Simulation summary

compound	symmetry	case	method	remark	result	measured
Na3LiNb4O12	R3	-	PBEsol	-	mean atomic volume 12 A^3/atom	-
zincblende magnesium selenide	-	-	MACE-MPA-0 (machine-learned potential)	-	mean atomic volume 27 A^3/atom	-
wurtzite GaP	P63mc	(11-20) surface, 7.7 Å film	PBEsol	-	IP 5.5 eV	GaP (F-43m): ionisation energy 5.83 eV (photothreshold)
BiSnSbTe$_{4}$	R3m	-	r²SCAN+rVV10	doubtful: it includes the strain energy of another functional's geometry	heat of formation -0.2 eV atom⁻¹	-
GaInPSb (11$\bar{2}$0)	R3m	6.4 Å slab	PBE	-	IP 4.9 eV	-
In5P2As3	R3m	-	PBE	-	heat of formation -0.2 eV atom⁻¹	-
WMoP2I2	Pmc21	-	optB86b-vdW	-	mean atomic volume 22 A^3/atom	-
MoWSSe$_{3}$	P3m1	point defect Mo$_\text{i}$ (q = 0), 24-atom cell, chemical potentials of the pure elements	rev-vdW-DF2	-	defect formation energy 2.7 eV	-